| formula | case | method | remark | initial-state contribution to the O 1s binding energy shift from the average over O atoms in the defect-free film [eV] | defect-induced initial-state shift in the O 1s binding energy of the same atom [eV] |
|---|---|---|---|---|---|
| amorphous In-Ga-O with In:Ga = 1:5 | O atom (bonded to 3 Ga; 2.77 Å from the defect) at an O vacancy holding two H (charge +2; as one H on metal and a hydroxyl; the missing O was bonded to 1 In and 2 Ga; nearest metals Ga at 1.8 Å, Ga at 1.9 Å, In at 2.5 Å, Ga at 3.2 Å and Ga at 3.6 Å) | DFT-r2SCAN | not checked against measurements; a learned potential made the glass; without the cell's charged background, about 0.2 eV higher per unit of positive charge; with the core hole its sign may differ | -0.40 | 0.22 |